DFT results

Tl7O2F3 in #8 / hybrid DFT (HSE06) / calculated minimum direct band gap 1.51 eV
CrFeO4F in #15 / r2SCAN+U / current spin polarization along the optimal direction 0.0 % / max. AM spin splitting 0.00 eV / avg. altermagnetic splitting ΔE_avg 0.000 eV / energy of the lowest non-altermagnetic order relative to the lowest altermagnetic order -1.4 meV per magnetic atom
CuRuO3 in C2 / r2SCAN linear response, mean field / linear-response MFA antiferromagnetic transition temperature T_N 324 K
U3Si2C2 in #139 / DFT (r2SCAN) / calculated density 11.15 g cm⁻³ / energy above the lowest-energy combination of other phases -59 meV/atom / atomization energy per atom 6.23 eV atom⁻¹ / DOS at the Fermi level 1.11 per eV per atom
FeMn2K2S4 in #37 / DFT (PBE) / mean atomic volume 22.0 Å³ per atom
Hf2CaO5 in #9 / DFT (r2SCAN) / net spin moment 0.00 μB/atom
BeAlON in Pca21 / AFQMC on cohesion (with the RPA's size correction) / auxiliary-field QMC cohesive energy E_coh 5.91 eV atom⁻¹ / correlation share of E_coh 29 %
Mn2AgO4 in #10 / r2SCAN+U / calculated energy gap 0.56 eV
ZnKGe in #194 / DFT (r2SCAN) / mean atomic volume 27.6 Å³ per atom
Si2(NH3)NH3Cl10 in P1 / r2SCAN+D4 / mean atomic volume 21.0 Å³ per atom
Rh2MnTi in #123 / DFT (r2SCAN) / calculated density 8.86 g cm⁻³ / energy above the lowest-energy combination of other phases 7 meV/atom / atomization energy per atom 5.45 eV atom⁻¹ / DOS at the Fermi level 0.21 per eV per atom
Co6BP2 in #189 / DFT (r2SCAN) / net spin moment 0.61 μB/atom
Mo3KSe3 in #176 / r2SCAN+rVV10 / mean atomic volume 22.6 Å³ per atom
VMgO3 in #2 / r2SCAN+U / largest atom-resolved magnetic moment 0.75 μB / saturation magnetization 0.00 T / FM stabilisation energy against the most favourable competing order -9 meV per magnetic atom
Lu2BaF8 in #12 / DFT (r2SCAN) / mean atomic volume 13.5 Å³ per atom
CdRbICl2 in #127 / hybrid DFT (HSE06) / calculated energy gap 2.45 eV
Ir8Os8Hf6Si7 in #225 / the learned potential PET-MAD, at its own relaxed structure and not DFT's / MLIP-relaxed volume 15.04 Å³ per atom / MLFF-predicted E_form after MLFF relaxation -0.688 eV atom⁻¹ / ML-potential decomposition energy (negative if stable, all structures relaxed with the same potential) 112 meV/atom
Ir3W2B5 in #71, NSP calculation / DFT (r2SCAN) / mean atomic volume 10.4 Å³ per atom
Ir3RhCo2Fe2 in #187 / DFT (r2SCAN) / calculated density 14.55 g cm⁻³ / energy above the lowest-energy combination of other phases 96 meV/atom / atomization energy per atom 5.73 eV atom⁻¹ / DOS at the Fermi level 0.81 per eV per atom
NaCuFe2S4 in I-4 / DFT (r2SCAN) / calculated density 3.38 g cm⁻³ / energy above the lowest-energy combination of other phases 39 meV/atom / atomization energy per atom 3.95 eV atom⁻¹
orthorhombic perovskite MgNaF3 / DFT (r2SCAN) / calculated energy gap 8.04 eV
CuCs2F6 in #139 / DFT (r2SCAN) / calculated minimum direct band gap 0.44 eV
AlErF6 in #74 / DFT (PBE) / calculated density 3.32 g cm⁻³ / energy above the lowest-energy combination of other phases 12 meV/atom
Zr2Te in #129 / r2SCAN+D4 / E_form -0.68 eV atom⁻¹